When Cl_i at the core of the undissociated screw dislocation in Si (silicon) in No. 227 (Burgers vector 1/2⟨110⟩, line along ⟨110⟩, core structure: glide set, reconstructed with a double period, one defect per 15.4 Å of line) is calculated with HSE06 on r²SCAN geometries (remark: not checked against measurements), the equilibrium charge state q at the dislocation core for E$_{F}$ = E$_{VBM}$ + E$_{g}$/2 is 1 e, the stable q (bulk site, E$_{F}$ − E$_{V}$ = E$_{g}$/2) is 1 e and the Fermi level above the bulk VBM at which the defect in the bulk changes between charge states +1 and 0 is 1.10 eV.
We ran HSE06 on r²SCAN geometries on Al_i at the 90° Si-core Shockley partial in SiC (silicon carbide) in No. 216 (Burgers vector 1/6⟨112⟩, line along ⟨110⟩, glide plane (111), core structure: glide set, with the double-period reconstruction, one defect per 12.3 Å of line) (remark: not checked against measurements) and found that its equilibrium charge state q at the dislocation core for E$_{F}$ = E$_{VBM}$ + E$_{g}$/2 is 3 e, its stable q (bulk site, E$_{F}$ − E$_{V}$ = E$_{g}$/2) is 3 e, its charge transition level ε(+3/+1) at the dislocation core, relative to the bulk VBM is 1.22 eV and its charge transition level ε(+1/-1) at the dislocation core, relative to the bulk VBM is 2.12 eV.